First-principles data

r2SCAN ΔSCF on r2SCAN+rVV10 geometries gives a Hf atom (in Cl3Hf; bonded to 3 Cl, and to 2 O of the surface) of reacted HfCl4 (split into Cl3Hf (on Mo and O) and Cl (on Mo)) on Mo(110) with half a monolayer of O adsorbed at three-fold hollows in a (2×1) pattern (adsorption density 0.89 nm⁻²) (remark: its lab check passed, but had no case like this; its calibration, in a metal, may not carry over; other products may be lower; less sure for a transition metal in a compound) a Hf 4f7/2 core-level binding energy (CLBE, Fermi-level reference, aligned to one measured peak) of 16.48 eV.
PBE0-D3(BJ)/SMD//B3LYP-D4 predicts that the aqueous cleavage of the Si-O bond of Si(OH)F2-OSiH3 (a cluster model of SiO2) by HF with HCl (3 further explicit waters, etchant at 1 mol/L, its parts already together, associative path) (remark: this method missed its lab check) has a Gibbs energy of activation at 25 °C taken as the largest increase from the reactants or any preceding minimum of 51.3 kJ/mol and a per-bond log10 TST rate (rate in s⁻¹) for 1 M preassociated etchant at T = 25 °C of 3.8.
CCSD(T)//PBE0-D3(BJ) predicts that the gas-phase reaction [LaH3]2 → 2 LaH3 (remark: not checked against measurements) has a dissociation enthalpy at 298 K of 298.5 kJ/mol.
r2SCAN+rVV10 predicts that a free-standing (100) film of 8 cation layers cut from anatase (I41/amd) TiO2 (at +2% biaxial strain, bare) (remark: not checked against measurements; the k-mesh can miss a band edge) has a mean ionization potential (IP) of the top and bottom surfaces of 7.39 eV, an EA (average of both surfaces) of 4.75 eV and a theoretical band gap Eg (counting any surface states) of 2.64 eV.